Simulation summary

1. Li4WO5 in P-1: HSE06 formation energy from the elements -2.25 eV per atom
2. MgSnF6 in Fm-3m: r²SCAN0 formation energy from the elements -3.24 eV per atom
3. Si$_{2}$Te in Cmcm, No. 63: r²SCAN+U+rVV10 formation energy from the elements 0.00 eV per atom
4. Tb$_{4}$Rh$_{7}$Sb$_{6}$ in Im-3m, No. 229: r²SCAN+rVV10 formation energy from the elements -0.99 eV per atom
5. Li6Nb2O7 in P-1: r2SCAN formation energy from the elements -2.44 eV per atom
6. Sr$_{3}$MnTi$_{2}$O$_{9}$ in P4/mmm, No. 123: r2SCAN formation energy from the elements -3.17 eV per atom
7. Y$_{2}$Os in Pnma, No. 62: r2SCAN formation energy from the elements -0.19 eV per atom
8. LuI$_{3}$ in P6$_{3}$/mmc, No. 194: r²SCAN+rVV10 formation energy from the elements -1.40 eV per atom [measured: LuI3 (β): formation enthalpy -133.2 kcal/mol (298 K)]
9. Ag$_{2}$MgSiS$_{4}$ in Pc, No. 7: HSE06 formation energy from the elements -0.78 eV per atom
10. Ba3Ho2O5Cl2 in I4/mmm: r2SCAN formation energy from the elements -3.35 eV per atom
11. Dy$_{3}$SnSe$_{2}$ in P-3m1, No. 164: r²SCAN+rVV10 formation energy from the elements -1.65 eV per atom
12. α-BaZr(PO4)2 in C2/m: r2SCAN formation energy from the elements -3.08 eV per atom
13. Nb54O in P4/mmm, no spin: r2SCAN formation energy from the elements -0.08 eV per atom
14. AgGeSiP3 in Cc: r2SCAN formation energy from the elements -0.08 eV per atom
15. YScO$_{3}$ in Pnma, No. 62: r²SCAN+U+rVV10 formation energy from the elements -3.95 eV per atom
16. Ti$_{7}$RuS$_{24}$ in Cm, No. 8: r²SCAN+rVV10 formation energy from the elements -1.03 eV per atom
17. rock-salt GeSe: r²SCANh formation energy from the elements -0.12 eV per atom [measured: GeSe (Pnma): formation enthalpy -50.3 kJ/mol (298.15 K, fluorine combustion calorimetry)]
18. BaMg$_{8}$Cd$_{3}$S$_{12}$ in P1, No. 1: r²SCANh formation energy from the elements -1.49 eV per atom
19. Ag$_{16}$Mg$_{8}$InGa$_{7}$F$_{56}$ in C2/m, No. 12: r2SCAN formation energy from the elements -2.55 eV per atom
20. Cu$_{3}$Co$_{3}$Te$_{2}$O$_{12}$ in R-3, No. 148: r²SCAN+U formation energy from the elements -1.14 eV per atom
21. La$_{2}$CuSi$_{3}$ in Fmmm, No. 69: r2SCAN formation energy from the elements -0.81 eV per atom
22. LaCu4Al2 in I4/mmm: r2SCAN formation energy from the elements -0.32 eV per atom
23. CaZrP$_{2}$ in I4$_{1}$/amd, No. 141: r2SCAN formation energy from the elements -1.41 eV per atom
24. Ag2MgSnS4 in I-42m: HSE06 formation energy from the elements -0.65 eV per atom